Calculations on triclinic RuCo3NiAg3 (P1) (P1 ordering, 47% unlike pairs) with MACE-MPA-0 (machine-learned potential) yield an energy relative to the P1 ordering with 40% unlike pairs of 2.707 meV atom⁻¹.